cubic CdS(110)/cubic Lu₂O₃(110) stack
functional: r2SCAN+rVV10 with HSE06 band edges
valence offset (film less substrate): 0.96 eV
conduction offset (film less substrate): -2.65 eV

amorphous La₀.₇Al₀.₃O₀.₉₁N₀.₃₉/Ge insulator-semiconductor interface
functional: r2SCAN
remark: a learned potential made the glass; this method failed its lab check
insulator density: 5.341 g/cm³
insulator's optical permittivity: 4.471

In0.5625Al0.4375P/AlAs on AlAs(001)
functional: HSE06 + spin-orbit coupling
electron barrier from the first layer into the second: -0.069 eV
hole barrier from the first layer into the second: -0.137 eV
calculated first layer's gap: 2.198 eV
calculated second layer's gap: 1.992 eV

hexagonal Ti(0001)/tetragonal TiAlN₂(001) [rock salt (100)] junction
functional: r2SCAN+rVV10
work of separation: 3.79 J/m²
shortest distance across: 2.19 Å
contact potential: 3.02 eV